Calculated properties

r2SCAN+rVV10 shifted to the HSE06 gap predicts that K3InSe3 (C2/m) has a direct-transition absorption onset at α = 1 × 10⁴ cm⁻¹ of 3.06 eV, a theoretical E_onset − E_g of 0.14 eV, a direct-transition absorption onset at α = 10 × 10⁴ cm⁻¹ of 3.70 eV, an α_dir(589 nm) of 0.00 per μm and an ideal solar cell efficiency for a 0.5 μm thick absorber with direct absorption only of 3.8 %.
r2SCAN shifted to the HSE06 gap predicts that RaSr2(PO4)2 (R-3m) has a direct-transition absorption onset at α = 1 × 10⁴ cm⁻¹ of 7.55 eV, a theoretical E_onset − E_g of 0.54 eV, a direct-transition absorption onset at α = 10 × 10⁴ cm⁻¹ of 7.81 eV, an α_dir(589 nm) of 0.00 per μm and an ideal solar cell efficiency for a 0.5 μm thick absorber with direct absorption only of 0.0 %.
r2SCAN+rVV10 shifted to the HSE06 gap predicts that HTeO3 (Pna21) has a direct-transition absorption onset at α = 1 × 10⁴ cm⁻¹ of 3.99 eV, a theoretical E_onset − E_g of 0.03 eV, a direct-transition absorption onset at α = 10 × 10⁴ cm⁻¹ of 4.19 eV, an α_dir(589 nm) of 0.00 per μm and an ideal solar cell efficiency for a 0.5 μm thick absorber with direct absorption only of 0.0 %.
r2SCAN+rVV10 shifted to the HSE06 gap predicts that cesium tetrathioantimonate (Pnma) has a direct-transition absorption onset at α = 1 × 10⁴ cm⁻¹ of 3.63 eV, a theoretical E_onset − E_g of 0.21 eV, a direct-transition absorption onset at α = 10 × 10⁴ cm⁻¹ of 3.78 eV, an α_dir(589 nm) of 0.00 per μm and an ideal solar cell efficiency for a 0.5 μm thick absorber with direct absorption only of 0.8 %.
r2SCAN shifted to the HSE06 gap gives Al2(SeO4)3 (R-3) a direct-transition absorption onset at α = 1 × 10⁴ cm⁻¹ of 6.33 eV, a theoretical E_onset − E_g of 0.64 eV, a direct-transition absorption onset at α = 10 × 10⁴ cm⁻¹ of 6.73 eV, an α_dir(589 nm) of 0.00 per μm and an ideal solar cell efficiency for a 0.5 μm thick absorber with direct absorption only of 0.0 %.
r2SCAN+rVV10 shifted to the HSE06 gap predicts that PuSbCl6 (R-3) has a direct-transition absorption onset at α = 1 × 10⁴ cm⁻¹ of 3.47 eV, a theoretical E_onset − E_g of 0.53 eV, a direct-transition absorption onset at α = 10 × 10⁴ cm⁻¹ of 4.72 eV, an α_dir(589 nm) of 0.00 per μm and an ideal solar cell efficiency for a 0.5 μm thick absorber with direct absorption only of 1.2 %.
r2SCAN+rVV10 shifted to the HSE06 gap predicts that C6H16N2O7P2Zn (P-1) has a direct-transition absorption onset at α = 1 × 10⁴ cm⁻¹ of 7.18 eV, a theoretical E_onset − E_g of 0.35 eV, a direct-transition absorption onset at α = 10 × 10⁴ cm⁻¹ of 7.78 eV, an α_dir(589 nm) of 0.00 per μm and an ideal solar cell efficiency for a 0.5 μm thick absorber with direct absorption only of 0.0 %.
r2SCAN+U shifted to the HSE06 gap gives KCoFe(PO4)2 (P21/c) a direct-transition absorption onset at α = 1 × 10⁴ cm⁻¹ of 3.65 eV, a theoretical E_onset − E_g of 0.65 eV, a direct-transition absorption onset at α = 10 × 10⁴ cm⁻¹ of 4.07 eV, an α_dir(589 nm) of 0.00 per μm and an ideal solar cell efficiency for a 0.5 μm thick absorber with direct absorption only of 0.6 %.
r2SCAN+U shifted to the HSE06 gap gives Y2MgCoO6 (P21/c) a direct-transition absorption onset at α = 1 × 10⁴ cm⁻¹ of 2.99 eV, a theoretical E_onset − E_g of 0.12 eV, a direct-transition absorption onset at α = 10 × 10⁴ cm⁻¹ of 3.19 eV, an α_dir(589 nm) of 0.00 per μm and an ideal solar cell efficiency for a 0.5 μm thick absorber with direct absorption only of 4.7 %.
r2SCAN shifted to the HSE06 gap gives CsKH4 (P1) a direct-transition absorption onset at α = 1 × 10⁴ cm⁻¹ of 3.81 eV, a theoretical E_onset − E_g of 0.08 eV, a direct-transition absorption onset at α = 10 × 10⁴ cm⁻¹ of 4.17 eV, an α_dir(589 nm) of 0.00 per μm and an ideal solar cell efficiency for a 0.5 μm thick absorber with direct absorption only of 0.3 %.
r2SCAN+rVV10 shifted to the HSE06 gap predicts that C4H4CuO6 (P21212) has a direct-transition absorption onset at α = 1 × 10⁴ cm⁻¹ of 4.10 eV, a theoretical E_onset − E_g of 0.07 eV, a direct-transition absorption onset at α = 10 × 10⁴ cm⁻¹ of 5.11 eV, an α_dir(589 nm) of 0.00 per μm and an ideal solar cell efficiency for a 0.5 μm thick absorber with direct absorption only of 0.0 %.
r2SCAN shifted to the HSE06 gap predicts that ZnSbF5 (C2/c) has a direct-transition absorption onset at α = 1 × 10⁴ cm⁻¹ of 5.89 eV, a theoretical E_onset − E_g of 0.00 eV, a direct-transition absorption onset at α = 10 × 10⁴ cm⁻¹ of 6.03 eV, an α_dir(589 nm) of 0.00 per μm and an ideal solar cell efficiency for a 0.5 μm thick absorber with direct absorption only of 0.0 %.
r2SCAN+rVV10 shifted to the HSE06 gap gives SrThBr6 (C2/m) a direct-transition absorption onset at α = 1 × 10⁴ cm⁻¹ of 5.17 eV, a theoretical E_onset − E_g of 0.16 eV, a direct-transition absorption onset at α = 10 × 10⁴ cm⁻¹ of 5.29 eV, an α_dir(589 nm) of 0.00 per μm and an ideal solar cell efficiency for a 0.5 μm thick absorber with direct absorption only of 0.0 %.
r2SCAN shifted to the HSE06 gap predicts that NbO2F (P212121) has a direct-transition absorption onset at α = 1 × 10⁴ cm⁻¹ of 4.47 eV, a theoretical E_onset − E_g of 0.10 eV, a direct-transition absorption onset at α = 10 × 10⁴ cm⁻¹ of 4.53 eV, an α_dir(589 nm) of 0.00 per μm and an ideal solar cell efficiency for a 0.5 μm thick absorber with direct absorption only of 0.0 %.
r2SCAN shifted to the HSE06 gap predicts that barium magnesium pyrophosphate (P21/c) has a direct-transition absorption onset at α = 1 × 10⁴ cm⁻¹ of 8.16 eV, a theoretical E_onset − E_g of 0.87 eV, a direct-transition absorption onset at α = 10 × 10⁴ cm⁻¹ of 8.89 eV, an α_dir(589 nm) of 0.00 per μm and an ideal solar cell efficiency for a 0.5 μm thick absorber with direct absorption only of 0.0 %.
r2SCAN shifted to the HSE06 gap predicts that RbLu(SeO3)2 (P63mc) has a direct-transition absorption onset at α = 1 × 10⁴ cm⁻¹ of 6.35 eV, a theoretical E_onset − E_g of 0.09 eV, a direct-transition absorption onset at α = 10 × 10⁴ cm⁻¹ of 6.51 eV, an α_dir(589 nm) of 0.00 per μm and an ideal solar cell efficiency for a 0.5 μm thick absorber with direct absorption only of 0.0 %.
r2SCAN+U shifted to the HSE06 gap gives CaFeSn(PO4)3 (R3c) a direct-transition absorption onset at α = 1 × 10⁴ cm⁻¹ of 4.22 eV, a theoretical E_onset − E_g of 0.15 eV, a direct-transition absorption onset at α = 10 × 10⁴ cm⁻¹ of 4.38 eV, an α_dir(589 nm) of 0.00 per μm and an ideal solar cell efficiency for a 0.5 μm thick absorber with direct absorption only of 0.0 %.
r2SCAN+U shifted to the HSE06 gap predicts that Mn(SO4)F (P-1) has a direct-transition absorption onset at α = 1 × 10⁴ cm⁻¹ of 3.01 eV, a theoretical E_onset − E_g of 0.09 eV, a direct-transition absorption onset at α = 10 × 10⁴ cm⁻¹ of 3.52 eV, an α_dir(589 nm) of 0.00 per μm and an ideal solar cell efficiency for a 0.5 μm thick absorber with direct absorption only of 4.3 %.
r2SCAN+U+rVV10 shifted to the HSE06 gap predicts that Fe2(C2O4)(HPO4)2·2H2O (P-1) has a direct-transition absorption onset at α = 1 × 10⁴ cm⁻¹ of 4.16 eV, a theoretical E_onset − E_g of 0.03 eV, a direct-transition absorption onset at α = 10 × 10⁴ cm⁻¹ of 4.21 eV, an α_dir(589 nm) of 0.00 per μm and an ideal solar cell efficiency for a 0.5 μm thick absorber with direct absorption only of 0.0 %.
r2SCAN shifted to the HSE06 gap predicts that FrTa(AsO4)2 (C2/m) has a direct-transition absorption onset at α = 1 × 10⁴ cm⁻¹ of 5.13 eV, a theoretical E_onset − E_g of 0.23 eV, a direct-transition absorption onset at α = 10 × 10⁴ cm⁻¹ of 5.80 eV, an α_dir(589 nm) of 0.00 per μm and an ideal solar cell efficiency for a 0.5 μm thick absorber with direct absorption only of 0.0 %.
r2SCAN+rVV10 shifted to the HSE06 gap gives C2H8AuBrN4S2 (C2/c) a direct-transition absorption onset at α = 1 × 10⁴ cm⁻¹ of 3.83 eV, a theoretical E_onset − E_g of 0.00 eV, a direct-transition absorption onset at α = 10 × 10⁴ cm⁻¹ of 3.87 eV, an α_dir(589 nm) of 0.00 per μm and an ideal solar cell efficiency for a 0.5 μm thick absorber with direct absorption only of 0.2 %.
r2SCAN+U shifted to the HSE06 gap gives In2CrF6 (P-1) a direct-transition absorption onset at α = 1 × 10⁴ cm⁻¹ of 2.93 eV, a theoretical E_onset − E_g of 0.09 eV, a direct-transition absorption onset at α = 10 × 10⁴ cm⁻¹ of 4.91 eV, an α_dir(589 nm) of 0.00 per μm and an ideal solar cell efficiency for a 0.5 μm thick absorber with direct absorption only of 5.2 %.
r2SCAN+U+rVV10 shifted to the HSE06 gap predicts that Pb3MnBr6Cl2 (C2/m) has a direct-transition absorption onset at α = 1 × 10⁴ cm⁻¹ of 3.93 eV, a theoretical E_onset − E_g of 0.26 eV, a direct-transition absorption onset at α = 10 × 10⁴ cm⁻¹ of 4.21 eV, an α_dir(589 nm) of 0.00 per μm and an ideal solar cell efficiency for a 0.5 μm thick absorber with direct absorption only of 0.1 %.
r2SCAN shifted to the HSE06 gap predicts that SrPdUO6 (P-31c) has a direct-transition absorption onset at α = 1 × 10⁴ cm⁻¹ of 3.10 eV, a theoretical E_onset − E_g of 0.02 eV, a direct-transition absorption onset at α = 10 × 10⁴ cm⁻¹ of 3.93 eV, an α_dir(589 nm) of 0.00 per μm and an ideal solar cell efficiency for a 0.5 μm thick absorber with direct absorption only of 3.4 %.